Calculated properties

Compound  Space group  Case  Theory  Remark  Result
rutile titanium dioxide  No. 136  rhenium substituting for titanium, spin magnetic moments of 0 and 1 μB in charge states +3 and +2, respectively  DD-r2SCAN  depends on the cell's size; the host also self-traps holes; such values missed their lab check  emission width at 0 K (hole capture at charge +2) 0.51 eV
monoclinic hafnium oxide  -  nitrogen substituting for oxygen adjacent to an oxygen monovacancy, O sites: CN = 4 to Hf, d_avg = 2.20 Å, and CN = 4 to Hf, d_avg = 2.20 Å, M = 1 μB (q = 0), 0 μB (q = -1), metastable at q = 0  DFT-r2SCAN  the host also self-traps holes; such values missed their lab check  emission width at 0 K (hole capture at charge -1) 0.47 eV
β-gallium oxide  No. 12  zirconium substituting for gallium adjacent to a gallium monovacancy, on Ga bonded to 4 O at 1.84 Å on average and Ga bonded to 4 O at 1.84 Å on average, magnetization 2 μB per cell at charge 0 and 1 μB per cell at charge -1  DD-r2SCAN  it has rearranged away from the named sites; one charge is never the lowest (negative U); such values missed their lab check  emission width at 0 K (electron capture at charge 0) 0.58 eV
GaN (gallium nitride)  -  boron substituting for gallium adjacent to lithium substituting for gallium, total spin moment of 1 μB in the +1 charge state and 0 μB in the 0 charge state, with a metastable structure in the 0 charge state  DFT-HSE06  the same atoms are lower as another defect; such values missed their lab check  emission width at 0 K (electron capture at charge +1) 0.40 eV
alpha-alumina  No. 167  silver at an interstitial site, spin magnetic moments of 1 and 0 μB in charge states +2 and +1, respectively  DFT-HSE06  the same atoms are lower as another defect; such values missed their lab check  emission width at 0 K (electron capture at charge +2) 0.78 eV
BN (boron nitride)  No. 216  vanadium substituting for boron, spin magnetic moments of 1 and 2 μB in charge states +1 and 0, respectively  DFT-r2SCAN  such values missed their lab check  emission width at 0 K (electron capture at charge +1) 0.59 eV; emission width at 0 K (hole capture at charge 0) 0.56 eV
4H-SiC  P63mc  Sc on Si's site next to a vacancy of Si, on the hexagonal site of Si and the quasi-cubic site of Si, net spin 2 μB at charge -1 and 3 μB at charge -2, in a metastable form at charge -1  DFT-r2SCAN  the same atoms are lower as another defect; may be a broken-symmetry spin state; the spin is unsure; the pair isn't bound at some charges; such values missed their lab check  emission width at 0 K (electron capture at charge -1) 0.32 eV; emission width at 0 K (hole capture at charge -2) 0.31 eV
MgO (magnesium oxide)  -  gold substituting for magnesium, spin magnetic moments of 2 and 1 μB in charge states +1 and 0, respectively  DD-r2SCAN  the spin is unsure; such values missed their lab check  emission width at 0 K (hole capture at charge 0) 0.68 eV
monoclinic zirconia  -  native zirconium interstitial, spin magnetic moments of 0 and 1 μB in charge states +4 and +3, respectively  DD-r2SCAN  an unsure charge correction; the host also self-traps holes; such values missed their lab check  emission width at 0 K (hole capture at charge +3) 0.53 eV
diamond cubic Si  Fd-3m  B on Si's site next to Ga on Si's site, net spin 0 μB at charge 0 and 1 μB at charge -1  HISS  the spin is unsure; such values missed their lab check  emission width at 0 K (electron capture at charge 0) 0.15 eV
beta-silicon nitride  -  technetium substituting for silicon, total spin moment of 1 μB in the -2 charge state and 0 μB in the -3 charge state, with a metastable structure in the -2 charge state  DFT-r2SCAN  one charge is never the lowest (negative U); such values missed their lab check  emission width at 0 K (electron capture at charge -2) 0.51 eV; emission width at 0 K (hole capture at charge -3) 0.50 eV
C (carbon)  No. 227  beryllium–vacancy pair, spin magnetic moments of 1 and 0 μB in charge states +1 and 0, respectively  DFT-HSE06  such values missed their lab check  emission width at 0 K (electron capture at charge +1) 0.25 eV
cubic boron arsenide  No. 216  copper substituting for boron, spin magnetic moments of 2 and 1 μB in charge states 0 and -1, respectively  HISS  the spin is unsure; such values missed their lab check  emission width at 0 K (electron capture at charge 0) 0.08 eV; emission width at 0 K (hole capture at charge -1) 0.09 eV
cubic indium oxide  -  cobalt substituting for indium, at the In site with 6 O neighbors (average distance 2.18 Å), spin moment 3 μB in the +1 charge state and 4 μB in the 0 charge state, with the +1 charge state in a metastable structure  HISS  such values missed their lab check  emission width at 0 K (electron capture at charge +1) 0.57 eV
ordered Hf0.5Zr0.5O2  No. 7  silicon substituting for hafnium, spin magnetic moments of 1 and 0 μB in charge states -1 and -2, respectively  DFT-HSE06  the host also self-traps holes; such values missed their lab check  emission width at 0 K (hole capture at charge -2) 0.62 eV
cubic Y2O3  Ia-3  Ni on Y's site, on the Y site with 6 O neighbours at a mean 2.28 Å, net spin 2 μB at charge -1 and 1 μB at charge -2, in a metastable form at charge -1  DD-r2SCAN  one vibration describes it poorly; the host also self-traps holes; such values missed their lab check  emission width at 0 K (hole capture at charge -2) 0.47 eV